rVV10 predicts that titanium aluminum nitride (Ti4AlN4) in I4/m has a DOS within ~0.2 eV of EF of 0.452 states/eV per atom.